Computed values

- Pd2CoCuO4 (P2/m): DFT (PBEsol) (remark: doubtful) mixing energy relative to PdCoO2 and PdCuO2 in the R-3m structure 0.174 meV per atom
- Pd4CoCu3O8 (R-3m): SOGGA11 (remark: doubtful: it includes the strain energy of another functional's geometry) mixing energy relative to PdCoO2 and PdCuO2 in the R-3m structure -0.644 meV per atom
- Pd4Co3CuO8 (R-3m): SOGGA11 (remark: doubtful: it includes the strain energy of another functional's geometry) mixing energy relative to PdCoO2 and PdCuO2 in the R-3m structure 2.653 meV per atom